Crystal; Symmetry; System; Method; Remark; Isotropic ²⁹Si hyperfine coupling a [MHz]; Axial ²⁹Si hyperfine coupling b (A∥ = a + 2b) [MHz]
beta-Si₃N₄; P6₃/m; Rh in an interstitial position (Rhᵢ), charge -2, spin 1/2, about C3h symmetry, nucleus: Si with 4 N at 1.73 to 1.75 Å, 3.08 Å from the atom with the most spin, mean of 6 alike; DD-PBE0 on HSE06 geometries; "this charge is never the stable one; the isotropic part lacks core polarization"; 2.48; -0.30
4H-SiC; P6₃mc; defect pair of vanadium replacing Si and Mg replacing Si, 4H polytype, charge -2, spin 1/2, on the quasi-cubic site of Si and the quasi-cubic site of Si, about C1 symmetry, nucleus: Si with 4 C at 1.85 to 1.89 Å, 3.1 Å from the atom with the most spin; PBEsol on HSE06 geometries; the isotropic part lacks core polarization; -38.2; -1.61
tetragonal Hf1 O4 Si1; I4₁/amd; vacancy-Ti pair (v(O)–Ti(Hf)), charge +1, spin 1/2, about Cs symmetry, nucleus: Si with 4 O at 1.63 to 1.65 Å, 3.56 Å from the atom with the most spin; r2SCAN on HSE06 geometries; the isotropic part lacks core polarization; -11.4; -0.73
zinc blende GaP; -; Si-O pair (Si(Ga)–O(P)), charge +1, spin 1/2, about Cs symmetry, nucleus: Si with 1 O at 1.64 Å and 3 P at 2.27 to 2.34 Å, part of the defect, 3.9 Å from the atom with the most spin; HSE06; "this charge is never the stable one; the isotropic part lacks core polarization"; -11.3; -2.37